compound  symmetry  theory  result
V4O9  C2/m  r²SCAN+U  C44 23.9 GPa; C55 32.6 GPa; C66 63.0 GPa; C15 -1.6 GPa; C25 -4.1 GPa; C35 -0.7 GPa
TaW3B4  Pmm2, orthorhombic  DFT-r2SCAN  CIELAB lightness L* 78; a* (CIELAB colour) 3; CIE 1976 b* coordinate 2; CIELAB chroma 3
CsRbHfF6  P-31c, trigonal  DFT-r2SCAN  heat of formation -3.67 eV per atom
Ag3SiSe4  I-42m, tetragonal  r²SCAN+rVV10  volume 24.6 A^3/atom